First-principles data

Formula & Space group & Functional & Remark & Result & experimental value \\
\hline
BaMn$_2$(PO$_4$)$_2$ & C2 & HSE06 & - & calculated smallest valence-to-conduction band separation at the same k-point 4.61 eV & - \\
La2ZrAu3Al4 & P-4m2 & r2SCAN & - & absorption cross section per unit volume of a small sphere in water from 400 to 700 nm 19 μm²/μm³; absorption cross section per unit volume of a small sphere in water from 700 to 1350 nm 5.0 μm²/μm³ & - \\
palladium dioxide (PdO$_2$) & Pnnm & r2SCAN & - & b-axis electron effective mass 1.2 mₑ; m$_e$* along c 2.0 mₑ; effective mass of electrons along the crystallographic a axis 2.8 mₑ & - \\
MgPtAgZn & F-43m & r2SCAN & metallic, and in good metals electrons carry most of the heat & Wiedemann–Franz electronic thermal conductivity at 300 K 110 W/m·K; B/G 3.87; longitudinal sound velocity v$_L$ 3.97 km s⁻¹; transverse acoustic velocity 1.74 km s⁻¹; average sound velocity 1.97 km s⁻¹; Debye characteristic temperature 234 K; lower limit of lattice thermal conductivity 0.67 W/m·K & - \\
cobalt pyrovanadate (Co$_2$V$_2$O$_7$) & C2/m & r2SCAN+U & - & minimum vanadium–oxygen bond distance d$_{min}$ 1.70 Å; minimum cobalt–oxygen bond distance d$_{min}$ 2.05 Å & - \\
Sc$_2$Mg$_3$ intermetallic & P4/mmm & r2SCAN & - & Bader volume averaged over Sc sites 18.5 Å^3; Bader volume averaged over Mg sites 26.2 Å^3 & - \\
HfPt$_2$Al$_3$ intermetallic & Pmc2$_1$ & r2SCAN & - & minimum platinum–aluminum bond distance d$_{min}$ 2.47 Å; minimum hafnium–platinum bond distance d$_{min}$ 2.78 Å & - \\
KNa$_2$FeH$_6$ (potassium sodium iron hydride) & P$\bar{1}$ & r2SCAN & - & hole effective mass m$_h$* at 2° from [010] 20 mₑ & - \\
K$_3$Bi$_2$MnSe$_6$ (potassium bismuth manganese selenide) & C2/m & HSE06 & - & calculated smallest valence-to-conduction band separation at the same k-point 0.33 eV & - \\
Ba$_7$Pd$_4$Au intermetallic & Cm & r2SCAN & metallic, and in good metals electrons carry most of the heat & B/G 2.53; longitudinal sound velocity v$_L$ 2.53 km s⁻¹; transverse acoustic velocity 1.29 km s⁻¹; average sound velocity 1.44 km s⁻¹; Debye characteristic temperature 128 K; lower limit of lattice thermal conductivity 0.25 W/m·K & - \\
C12H18NiO4 & P-1 & r2SCAN+rVV10 & - & m$_e$* at 23° from [111] 18 mₑ; electron effective mass m$_e$* (14° off the b-axis) 26 mₑ & - \\
CaLaAl$_2$Si$_2$ (calcium lanthanum aluminum silicide) & P$\bar{3}$m1 & r2SCAN & - & ΔE$_f$ -0.56 eV atom⁻¹ & - \\
CaMg$_{11}$Rh intermetallic & C2/m & r2SCAN & - & electron population outside the atomic regions per formula unit 3.64 & - \\
Na$_3$Ho$_2$ScSe$_6$ (sodium holmium scandium selenide) & C2/m & r2SCAN+rVV10 shifted to the HSE06 gap & - & static refractive index n(0) 2.40; ε$_∞$ 5.78; index of refraction at 589 nm 2.58; Δn(λ → ∞) 0.151; Δn at 589 nm 0.214; energy at which direct absorption first reaches 1 per micrometre 3.29 eV & - \\
Na$_2$MnZr$_2$S$_6$ (sodium manganese zirconium sulfide) & C2/m & HSE06 & - & calculated smallest valence-to-conduction band separation at the same k-point 2.08 eV & - \\
Cu$_2$CoO$_3$ (copper cobalt oxide) & Pmmn & r2SCAN+U & - & Cu 3d orbital occupancy per atom 9.3; Cu 3d-band center vs. VBM (occupied states) -2.43 eV; Co 3d orbital occupancy per atom 7.2; Co 3d-band center vs. VBM (occupied states) -3.20 eV; O 2p orbital occupancy per atom 5.2; O 2p-band center vs. VBM (occupied states) -4.11 eV & - \\
KNiOs$_2$O$_8$ (potassium nickel osmium oxide) & C2/m & r2SCAN+U & - & minimum osmium–oxygen bond distance d$_{min}$ 1.76 Å; minimum nickel–oxygen bond distance d$_{min}$ 1.95 Å; minimum potassium–oxygen bond distance d$_{min}$ 2.63 Å & - \\
Rh2AuIn4 & R-3m & r2SCAN & - & N(E$_F$) with SOC 0.41 per eV per atom & - \\
LaAu$_2$(SO$_4$)$_4$ & C2/m & r2SCAN & - & stiffness matrix element C$_{11}$ 61.9 GPa; stiffness matrix element C$_{12}$ 24.2 GPa; stiffness matrix element C$_{13}$ 13.7 GPa; stiffness matrix element C$_{22}$ 124 GPa; stiffness matrix element C$_{23}$ 39.8 GPa; stiffness matrix element C$_{33}$ 68.4 GPa & - \\
CaFeOSe & Cmc21 & r2SCAN & - & net magnetization 0.00 Bohr magnetons per atom & - \\
Ni3P-type Ta$_3$Ge & - & r2SCAN & - & calculated band gap E$_g$ 0.00 eV & Ta3Ge (A15 (Cr3Si type), Pm-3n): band gap = 0 eV (a metal, no gap) \\
Cs$_2$HgTaBr$_6$ (cesium mercury tantalum bromide) & Pmmn & r2SCAN+rVV10 & - & net magnetization 0.00 Bohr magnetons per atom & - \\
YPt$_3$Cu$_2$ intermetallic & P6/mmm & r2SCAN & - & DOS at the Fermi level 0.49 per eV per atom & - \\
phosphorus oxynitride (PON) & P1 & r2SCAN & - & minimum phosphorus–nitrogen bond distance d$_{min}$ 1.54 Å; minimum phosphorus–oxygen bond distance d$_{min}$ 1.56 Å & - \\
La$_2$O(CN$_2$)$_2$ & C2/c & r2SCAN & - & ΔE$_f$ -1.47 eV atom⁻¹ & - \\
BaCrTeO$_6$ & C2 & r2SCAN & - & Θ$_{CW}$ -18 K & - \\
Ba$_2$MgF$_6$ (barium magnesium fluoride) & I4/mmm & r2SCAN & - & hole eff. mass (ab plane) 3.2 mₑ & - \\
La$_3$AgAu intermetallic & Cmcm & r2SCAN & - & stiffness matrix element C$_{44}$ 22.4 GPa; stiffness matrix element C$_{55}$ 20.8 GPa; stiffness matrix element C$_{66}$ 22.6 GPa & - \\
Y$_3$Ag$_3$ZrTe$_8$ (yttrium silver zirconium telluride) & R$\bar{3}$m & r2SCAN+rVV10 & - & ΔE$_f$ -1.01 eV atom⁻¹ & - \\
Zr$_6$Bi$_2$P (zirconium bismuth phosphide) & P$\bar{6}$2m & r2SCAN & metallic, and in good metals electrons carry most of the heat & Wiedemann–Franz electronic thermal conductivity at 300 K 5.3 W/m·K; B/G 2.12; longitudinal sound velocity v$_L$ 4.70 km s⁻¹; transverse acoustic velocity 2.53 km s⁻¹; average sound velocity 2.83 km s⁻¹; Debye characteristic temperature 300 K; lower limit of lattice thermal conductivity 0.69 W/m·K & - \\
YbRhAl intermetallic & Pnma & r2SCAN & - & stiffness matrix element C$_{11}$ 145 GPa; stiffness matrix element C$_{12}$ 80.5 GPa; stiffness matrix element C$_{13}$ 70.7 GPa; stiffness matrix element C$_{22}$ 137 GPa; stiffness matrix element C$_{23}$ 91.6 GPa; stiffness matrix element C$_{33}$ 148 GPa & - \\
C14H18Fe & P-1 & r2SCAN+rVV10 & - & atomic volume 8.1 Å³ per atom & - \\